Calculated properties

crystal	case	functional	r(Br–H) of the scissile bond [Å]	Mayer bond order of the reaction's scissile Br–H bond	r_Rh–Br (bond formed during the reaction) [Å]	bond order (Mayer) of the Rh–Br bond formed on going from reactants to products	r_Rh–H (bond formed during the reaction) [Å]	bond order (Mayer) of the Rh–H bond formed on going from reactants to products
reactant complex (RC) of the oxidative addition Rh(CH2CHCH2)(CO)(g) + HBr(g) → RhH(CH2CHCH2)Br(CO)(g)	singlet state	ωB97X-D3(BJ)	1.43	0.95	2.51	0.38	3.21	0.00